Task: estimate the PET-OMat-S (machine-learned potential) result for VCoNiSi3 (R3m).
Answer: B0 160 GPa

Q: What does DFT (LDA) give for a sheet of Re2S2SeTe?
A: The DOS within ~0.2 eV of EF is 0.254 states/eV per atom.

Task: estimate the DFT (r2SCAN) result for VMnAlC (P3m1) (P3m1 order with 33% unlike pairs).
Answer: magnetic moment per atom 0.7 μ_B/atom

Q: What does DFT (LDA) give for AlInN2 (R-3m) (+2.25% uniaxial strain along [0001])?
A: The calculated minimum direct band gap is 2.225 eV.
In experiments on Al0.5In0.5N (alloy, wurtzite, P63mc), the optical gap is 2.56 eV (film, sputtered on sapphire, degenerate n-type 10^20-10^21 cm-3, Burstein-Moss shifted).

Q: What does DFT (LDA) give for copper antimony disulphide (CuSbS2) (Pnma) (+5.4% shear strain between [100] and [001])?
A: The conduction-band effective mass is 0.67 mₑ.

Task: estimate the DFT (PBEsol) result for YSc3InN5 (R3m) (+3.6% biaxial strain in the (0001) plane).
Answer: (0001) out-of-plane strain -1.875 %

Task: estimate the DFT (PBEsol) result for a sheet of cobalt dichloride (CoCl2).
Answer: magnetic moment per atom 1.0 μ_B/atom

Task: estimate the DFT (PBEsol) result for Fe2MnPt3Ni2 (Cmmm).
Answer: theoretical density 14.06 g/cm³, nearest-neighbor distance averaged over all atoms 2.588 Å, unit cell dimension a 7.285 Å, lattice constant b 7.487 Å, unit cell dimension c 3.764 Å and mean Mn-site bond distance (CN = 12) 2.615 Å

Q: What does DFT (r2SCAN) give for RuNbN2 (I41/amd)?
A: The DOS within ~0.2 eV of EF is 0.649 states/eV per atom.

Q: What does DFT (PBE) give for Li6PBi (P-6m2) (+1.5% biaxial strain in the (0001) plane, other dimensions held)?
A: The lowest zone-center optical phonon frequency (negative if imaginary) is 75.69 1/cm.

Task: estimate the rSCAN result for TaWMo2S8 (Pmm2).
Answer: DOS within ~0.4 eV of EF 0.220 states/eV per atom

Q: What does optB86b-vdW give for Pb2HfTiO6 (P4/mmm) (at 6 GPa)?
A: The calculated band gap is 1.6 eV.